Q: What does ωB97M-V//ωB97X-D3(BJ) give for gaseous WMe3 (name: trimethyltungsten) (remark: a ground state's spin is unsure)?
A: The E(cation, optimized) − E(cation, neutral geometry) is -0.30 eV.

Task: estimate the ωB97M-V//ωB97X-D3(BJ) result for gaseous Se(OH)(OEt) (name: ethoxo(hydroxo)selenium).
Answer: E(cation, optimized) − E(cation, neutral geometry) -0.46 eV

Task: estimate the ωB97M-V//ωB97X-D3(BJ) result for gaseous GaHBr2 (name: dibromohydridogallium).
Answer: E(cation, optimized) − E(cation, neutral geometry) -0.65 eV and negative-ion energy change on relaxing from the neutral's geometry -1.16 eV

Task: estimate the ωB97M-V//ωB97X-D3(BJ) result for gaseous GaMe3(SMe2) (name: (dimethyl sulfide)trimethylgallium).
Answer: E(cation, optimized) − E(cation, neutral geometry) -1.06 eV

Q: What does ωB97M-V//ωB97X-D3(BJ) give for gaseous Co(allyl)(CO) (name: (allyl)(carbonyl)cobalt) (remark: spin-contaminated)?
A: The E(cation, optimized) − E(cation, neutral geometry) is -0.25 eV.

Q: What does ωB97M-V//ωB97X-D3(BJ) give for gaseous Mo(NtBu)2H2 (name: bis(tert-butylimido)dihydridomolybdenum)?
A: The E(cation, optimized) − E(cation, neutral geometry) is -0.62 eV and the negative-ion energy change on relaxing from the neutral's geometry is -0.43 eV.

Task: estimate the ωB97M-V//ωB97X-D3(BJ) result for gaseous SiH(OSiH3) (name: hydrido(siloxo)silicon).
Answer: E(cation, optimized) − E(cation, neutral geometry) -0.60 eV and negative-ion energy change on relaxing from the neutral's geometry -0.24 eV

Q: What does ωB97M-V//ωB97X-D3(BJ) give for gaseous V(NMe2)4 (name: tetrakis(dimethylamido)vanadium)?
A: The E(cation, optimized) − E(cation, neutral geometry) is -0.86 eV.

Q: What does ωB97M-V//ωB97X-D3(BJ) give for gaseous FeO(OH) (name: hydroxooxoiron) (remark: a ground state's spin is unsure; spin-contaminated)?
A: The E(cation, optimized) − E(cation, neutral geometry) is -0.57 eV.

Task: estimate the ωB97M-V//ωB97X-D3(BJ) result for gaseous Si(vinyl)3 (name: trivinylsilicon).
Answer: E(cation, optimized) − E(cation, neutral geometry) -0.69 eV and negative-ion energy change on relaxing from the neutral's geometry -0.49 eV

Q: What does ωB97M-V//ωB97X-D3(BJ) give for gaseous Ni(allyl)2 (name: bis(allyl)nickel)?
A: The E(cation, optimized) − E(cation, neutral geometry) is -0.06 eV.

Task: estimate the ωB97M-V//ωB97X-D3(BJ) result for gaseous InBr3(py) (name: tribromo(pyridine)indium).
Answer: E(cation, optimized) − E(cation, neutral geometry) -0.91 eV and negative-ion energy change on relaxing from the neutral's geometry -0.43 eV

Task: estimate the ωB97M-V//ωB97X-D3(BJ) result for gaseous NiH(dmap) (name: (1-dimethylamino-2-propoxo)hydridonickel) (remark: spin-contaminated).
Answer: E(cation, optimized) − E(cation, neutral geometry) -0.59 eV

Task: estimate the ωB97M-V//ωB97X-D3(BJ) result for gaseous LaH2(NH2) (name: amidodihydridolanthanum).
Answer: ΔE_relax (cation, neutral geometry → rearranged cation geometry) -2.39 eV and negative-ion energy change on relaxing from the neutral's geometry -0.06 eV

Task: estimate the ωB97M-V//ωB97X-D3(BJ) result for gaseous InMeCl (name: chloro(methyl)indium).
Answer: E(cation, optimized) − E(cation, neutral geometry) -1.10 eV and negative-ion energy change on relaxing from the neutral's geometry -0.41 eV

Task: estimate the ωB97M-V//ωB97X-D3(BJ) result for gaseous As(tBu)Cl2 (name: (tert-butyl)dichloroarsine).
Answer: E(cation, optimized) − E(cation, neutral geometry) -0.49 eV

Q: What does ωB97M-V//ωB97X-D3(BJ) give for gaseous MgH(OH) (name: hydrido(hydroxo)magnesium)?
A: The ΔE_relax (cation, neutral geometry → rearranged cation geometry) is -3.54 eV.

Q: What does ωB97M-V//ωB97X-D3(BJ) give for gaseous Sb(CF3)Cl2 (name: dichloro(trifluoromethyl)antimony)?
A: The E(cation, optimized) − E(cation, neutral geometry) is -0.53 eV and the negative-ion energy change on relaxing from the neutral's geometry is -1.48 eV.

Q: What does ωB97M-V//ωB97X-D3(BJ) give for gaseous Mo(EtCp)(CO)(NO) (name: carbonyl(ethylcyclopentadienyl)(nitrosyl)molybdenum)?
A: The E(cation, optimized) − E(cation, neutral geometry) is -0.42 eV and the negative-ion energy change on relaxing from the neutral's geometry is -0.29 eV.

Q: What does ωB97M-V//ωB97X-D3(BJ) give for gaseous AsH2(NH2) (name: aminoarsine)?
A: The E(cation, optimized) − E(cation, neutral geometry) is -1.24 eV.

Task: estimate the ωB97M-V//ωB97X-D3(BJ) result for gaseous As(OEt)2 (name: diethoxoarsenic).
Answer: E(cation, optimized) − E(cation, neutral geometry) -0.91 eV and negative-ion energy change on relaxing from the neutral's geometry -0.32 eV

Task: estimate the ωB97M-V//ωB97X-D3(BJ) result for gaseous IrS2 (name: iridium disulfide) (remark: spin-contaminated; a ground state's spin is unsure).
Answer: ΔE_relax (cation, neutral geometry → rearranged cation geometry) -0.54 eV

Q: What does ωB97M-V//ωB97X-D3(BJ) give for gaseous ZnH(SiMe3) (name: hydrido(trimethylsilyl)zinc)?
A: The E(cation, optimized) − E(cation, neutral geometry) is -0.57 eV.

Q: What does ωB97M-V//ωB97X-D3(BJ) give for gaseous RuCl(OH) (name: chloro(hydroxo)ruthenium)?
A: The E(cation, optimized) − E(cation, neutral geometry) is -0.63 eV and the negative-ion energy change on relaxing from the neutral's geometry is -0.12 eV.

Q: What does ωB97M-V//ωB97X-D3(BJ) give for gaseous Ta(NtBu)F2 (name: (tert-butylimido)difluorotantalum)?
A: The E(cation, optimized) − E(cation, neutral geometry) is -0.47 eV and the negative-ion energy change on relaxing from the neutral's geometry is -0.03 eV.

Q: What does ωB97M-V//ωB97X-D3(BJ) give for gaseous GeMe3(NMe2) (name: (dimethylamino)trimethylgermane)?
A: The E(cation, optimized) − E(cation, neutral geometry) is -0.61 eV.

Task: estimate the ωB97M-V//ωB97X-D3(BJ) result for gaseous SnMe3(GeH3) (name: (germyl)trimethyltin).
Answer: E(cation, optimized) − E(cation, neutral geometry) -0.88 eV

Q: What does ωB97M-V//ωB97X-D3(BJ) give for gaseous Cu(CNMe) (name: (methyl isocyanide)copper)?
A: The E(cation, optimized) − E(cation, neutral geometry) is -0.04 eV.

Task: estimate the ωB97M-V//ωB97X-D3(BJ) result for gaseous BH2(OSiMe3) (name: (trimethylsiloxy)borane).
Answer: E(cation, optimized) − E(cation, neutral geometry) -0.69 eV

Task: estimate the ωB97M-V//ωB97X-D3(BJ) result for gaseous SiCl3 (name: silicon trichloride).
Answer: E(cation, optimized) − E(cation, neutral geometry) -1.29 eV and negative-ion energy change on relaxing from the neutral's geometry -1.04 eV

Task: estimate the ωB97M-V//ωB97X-D3(BJ) result for gaseous CF2ClCF2Cl (name: 1,2-dichlorotetrafluoroethane) (remark: DFT may falsely share the charge between the ion's pieces).
Answer: change in the cation's energy on relaxing from the neutral's geometry (the cation is much stretched) -0.90 eV

Task: estimate the ωB97M-V//ωB97X-D3(BJ) result for gaseous SiH3(NC4H8) (name: (pyrrolidino)silane).
Answer: E(cation, optimized) − E(cation, neutral geometry) -0.61 eV